Formula	System	Method	Remark	Smallest bonded N–Si distance [Å]	Longest N–Si bond length [Å]	N(surface)-Al(adsorbate) bond distance [Å]
bare β-Si3N4(0001)	surface N atom (bonded to 3 Si, and to Al of the adsorbate; 1.5 Å below the adsorbate-free surface's top heavy atom) beside the adsorbed product of the step AlMe2(OiPr) → AlMe(OiPr)* + Me*, coverage 0.67 per nm²	r2SCAN+rVV10	the surface is metastable, as it has a lower form; the product may have lower forms	1.74	1.78	2.30